First-principles data

r2SCAN meta-GGA predicts that Pd22Se3 [C222] has a crystal density of 10.39 g cm⁻³, an energy above the convex hull of competing phases of 33 meV atom⁻¹, a cohesive energy of 3.98 eV/atom and a DOS at the Fermi level of 1.08 per eV per atom. the study of a defect (r2SCAN, against HSE06's band edges) gives interstitial hydrogen in tetragonal Be4HgTe5 [I-4] a defect formation energy for a midgap Fermi level, minimized over the allowed atomic chemical potentials of 1.72 eV. r2SCAN meta-GGA gives orthorhombic Os4Si4Th3 [Immm] a bulk modulus B_0 of 174 GPa. r2SCAN meta-GGA gives triclinic Cu7Ge4LiMn3Se16Sr [P1] a bulk modulus B_0 of 51 GPa. r2SCAN meta-GGA gives hexagonal LaPd3Si2 [P6/mmm] a crystal density of 8.02 g cm⁻³, an energy above the convex hull of competing phases of 146 meV atom⁻¹, a cohesive energy of 5.02 eV/atom and a DOS at the Fermi level of 0.88 per eV per atom. HSE06 hybrid DFT predicts that monoclinic Al2GaO10Sc3Zn [Cm] has a calculated band gap of 4.66 eV. r2SCANh predicts that HgPt35S36 [Pmmm] has a calculated band gap including spin-orbit coupling of 1.30 eV, a crystal density of 10.06 g cm⁻³ and an energy above the convex hull of competing phases of 10 meV atom⁻¹. r2SCAN meta-GGA predicts that orthorhombic GaNb3Si5 [Cmcm] has a total magnetic moment per atom of 0.00 μB/atom. r2SCAN meta-GGA predicts that a (111)-oriented orthorhombic CrGaO4 surface [Cmcm] (remark: may be polar) has a surface energy of 0.86 J/m². r2SCAN meta-GGA gives a (211)-oriented orthorhombic cesium oxalate surface [Pbam] a surface energy of 0.23 J/m². r2SCAN meta-GGA gives tetragonal Mo2TaW2 [P4/nmm] a crystal density of 15.23 g cm⁻³, an energy above the convex hull of competing phases of 7 meV atom⁻¹, a cohesive energy of 7.15 eV/atom and a DOS at the Fermi level of 0.30 per eV per atom. r2SCAN meta-GGA gives tetragonal CsRhRuSc3Sn [I4/mmm] a heat of formation of -0.64 eV/atom. r2SCAN+rVV10 gives tetragonal CdF2·2H2O [I-4m2] a total magnetic moment per atom of 0.00 μB/atom. r2SCAN meta-GGA gives monoclinic Ca3Se4Sn [P2/c] a cell volume per atom of 26.7 A^3/atom. r2SCAN meta-GGA gives Ga4Ti7O16 [R-3m] an energy above the convex hull of competing phases of 109 meV atom⁻¹ and a DOS at the Fermi level of 0.15 per eV per atom. DD-RSH-CAM with spin-orbit coupling gives tetragonal La4Pd2Te8Th [I-4] a calculated band gap of 1.23 eV.